Formula, Symmetry, Method, Volume per atom [Å3/atom]
YCoSn4, Cmmm, PBE, 23